Computed values

Ga2O3 [C2/m], β-gallia-type structure, axes b < c < a, β = 104°, in tension along [10-1], other stresses relaxed; r2SCAN (remark: past the first instability in r2SCAN); separation of the gallium–oxygen neighbours most extended by the load at 10% applied tensile strain 2.277 Å; separation of the gallium–oxygen neighbours most extended by the load at 10.6% applied tensile strain 2.339 Å; separation of the gallium–oxygen neighbours most extended by the load at 11.2% applied tensile strain 2.430 Å; separation of the gallium–oxygen neighbours most extended by the load at 12.5% applied tensile strain 2.643 Å